Simulation summary

a-HfO2 on a-SiO2, O vacancy with added H (charge -1; 1.5 Å into the amorphous HfO2 from the interface; nearest its centre are H at 0.0 Å, Hf at 2.0 Å and Hf at 2.1 Å) in a stack
functional: PBEsol on HSE06 geometries
remark: atoms' shifts narrowly missed their lab check; one small model of the interface
initial-state Hf 4f binding energy shift due to the defect, for a single atom 2.0 Å from the defect centre: -0.09 eV
initial-state Hf 4f binding energy shift due to the defect, for a single atom 2.1 Å from the defect centre: -0.26 eV
initial-state Hf 4f binding energy shift due to the defect, for a single atom 2.2 Å from the defect centre: -0.40 eV
initial-state O 1s binding energy shift due to the defect, for a single atom 2.3 Å from the defect centre: 0.19 eV
initial-state O 1s binding energy shift due to the defect, for a single atom 2.4 Å from the defect centre: -0.46 eV
initial-state O 1s binding energy shift due to the defect, for a single atom 2.5 Å from the defect centre: -0.42 eV

(100)-oriented orthorhombic Hf0.5Zr0.5O2 on amorphous SiO2, O vacancy with added H (charge 0; spin moment 1 μB; 0.7 Å into the orthorhombic Hf0.5Zr0.5O2 from the interface; nearest its centre are H at 0.0 Å, Hf at 2.0 Å and Zr at 2.0 Å) in a stack
functional: PBEsol on HSE06 geometries
remark: atoms' shifts narrowly missed their lab check; one small model of the interface; the alloy is an ordered stand-in
initial-state Hf 4f binding energy shift due to the defect, for a single atom 2.0 Å from the defect centre: 0.24 eV
initial-state Zr 3d binding energy shift due to the defect, for a single atom 2.0 Å from the defect centre: -0.19 eV
initial-state O 1s binding energy shift due to the defect, for a single atom 2.5 Å from the defect centre: 0.26 eV
initial-state O 1s binding energy shift due to the defect, for a single atom 2.6 Å from the defect centre: 0.15 eV
defect-induced initial-state O 1s binding-energy shift averaged over 2 atoms 2.7 Å from the defect center: 0.15 eV
initial-state O 1s binding energy shift due to the defect, for a single atom 2.8 Å from the defect centre: 0.23 eV

a-HfO2 on a-InGaZn4O7, O vacancy (charge 0; 3.1 Å into the amorphous HfO2 from the interface; nearest its centre are Zn at 1.7 Å, Hf at 2.1 Å and Hf at 2.1 Å) in a stack
functional: PBEsol on HSE06 geometries
remark: atoms' shifts narrowly missed their lab check; one small model of the interface; includes a wider rearrangement of the stack
initial-state Hf 4f binding energy shift due to the defect, for a single atom 2.6 Å from the defect centre: -0.14 eV
initial-state O 1s binding energy shift due to the defect, for a single atom 2.7 Å from the defect centre: 0.20 eV
initial-state O 1s binding energy shift due to the defect, for a single atom 3.0 Å from the defect centre: -0.07 eV
defect-induced initial-state O 1s binding-energy shift averaged over 2 atoms 3.1 Å from the defect center: 0.15 eV
initial-state O 1s binding energy shift due to the defect, for a single atom 3.2 Å from the defect centre: -0.02 eV
defect-induced O 1s core-level binding energy shift (initial-state approximation, single atom at 3.3 Å from the defect centre, lower-valued of 2 groups there): 0.06 eV

non-crystalline HfO2 on top of a single MoS2 monolayer, O dangling bond (backed by three Hf) (charge 0; spin moment 1 μB; 2.0 Å into the amorphous HfO2 from the interface; nearest its centre are O at 0.0 Å, Hf at 2.1 Å and Hf at 2.2 Å) in a stack
functional: PBEsol on HSE06+D3(BJ) geometries
remark: atoms' shifts narrowly missed their lab check; one small model of the interface; the carrier is trapped on other atoms nearby
initial-state Hf 4f binding energy shift due to the defect, for a single atom 3.7 Å from the defect centre: -0.02 eV
initial-state O 1s binding energy shift due to the defect, for a single atom 3.7 Å from the defect centre: -0.07 eV
defect-induced O 1s core-level binding energy shift (initial-state approximation, single atom at 3.8 Å from the defect centre, lower-valued of 2 groups there): -0.11 eV
defect-induced O 1s XPS binding energy shift in the initial-state approximation for the one atom of the higher-valued of 2 types located 3.8 Å from the center of the defect: 0.38 eV